{"formula": "monoclinic Nb2Pt3", "sg": "C2/m", "case": "silver at the platinum position (next to 8 Nb and 4 Pt), 1/21 substitution", "xc": "HSE06", "electronic density of states near the Fermi level (within about 0.4 eV) [states/eV per atom]": 0.466}
{"formula": "SrCu7O12", "sg": "Im-3", "case": "F substituting for O, 1 in 24", "xc": "HISS", "remark": "doubtful: the cell isn't fully relaxed", "electronic density of states near the Fermi level (within about 0.4 eV) [states/eV per atom]": 0.083}